| Crystal | Space group | Theory | Root-mean-square Fermi velocity [×10⁶ m/s] | ħω_ln [meV] | Allen–Dynes root-mean-square phonon frequency ω_2 [meV] | EPC constant λ × second moment of the phonon energy ⟨ω²⟩ [meV²] | Median phonon energy weighted by α²F(ω)/ω [meV] | Energy of the highest-frequency phonon mode [meV] |
|---|---|---|---|---|---|---|---|---|
| hexagonal Cu2Th | No. 191 | r2SCAN meta-GGA | 0.52 | 9.3 | 11 | 63 | 10 | 26 |